Within LDA, the (001) surface of Li [No. 225] (6.5 Å thick film) (remark: doubtful: it includes the strain energy of another functional's geometry) is found to have a surface energy per unit area of 0.59 J/m².
The (100) surface of ordered CrP$_{0.5}$As$_{0.5}$ [No. 31] (9.3 Å thick film) was studied in PBE (remark: doubtful: it includes the strain energy of another functional's geometry), where its surface energy per unit area equals 1.79 J/m².
The (110) surface of thortveitite (Sc$_2$Si$_2$O$_7$) [No. 12] (10.2 Å thick film) was studied in PBE (remark: doubtful: it includes the strain energy of another functional's geometry), where its surface energy per unit area equals 0.79 J/m².
Within r2SCAN+D3(BJ), the (100) surface of Al$_3$P$_2$As [No. 31] (7.9 Å thick film) (remark: doubtful: it includes the strain energy of another functional's geometry) is found to have a surface energy per unit area of 1.09 J/m².
The (11$\bar{2}$0) surface of ordered MgS$_{0.5}$Se$_{0.5}$ [No. 160] (8.3 Å thick film) was studied in r2SCAN (remark: doubtful: it includes the strain energy of another functional's geometry), where its surface energy per unit area equals 0.57 J/m².
The (010) surface of alumotantite (AlTaO$_4$) (5.7 Å thick film) was studied in MACE-MPA-0+D3(BJ) (machine-learned potential), where its surface energy per unit area equals 1.04 J/m².
The (11$\bar{2}$0) surface of ordered Cd$_{0.5}$Zn$_{0.5}$Se [No. 156] (4.2 Å thick film) was studied in PBEsol (remark: doubtful: it includes the strain energy of another functional's geometry), where its surface energy per unit area equals 0.26 J/m².
Within PET-MAD-S 1.6 (machine-learned potential), the (001) surface of tetragonal BaWO$_4$ (6.5 Å thick film) is found to have a surface energy per unit area of 0.45 J/m².
Within rSCAN, the (0001) surface of hcp Cu (10.6 Å thick film) (remark: doubtful: it includes the strain energy of another functional's geometry) is found to have a surface energy per unit area of 1.47 J/m². When Cu (Fm-3m) is measured, the mean surface energy is 1.72 J/m² (polycrystal).
Within PET-OMat-S (machine-learned potential), the (11$\bar{2}$0) surface of BaHfSbBi [No. 160] (6.6 Å thick film) is found to have a surface energy per unit area of 0.53 J/m².
The (11-20) surface of Zn2SeS [P3m1] (9.7 Å film) was studied in Stillinger-Weber (force field), where its surface energy per unit area equals 1.04 J/m².
Within LDA, the (001) surface of cubic SrSi$_2$ (9.7 Å thick film) (remark: doubtful: it includes the strain energy of another functional's geometry) is found to have a surface energy per unit area of 1.04 J/m².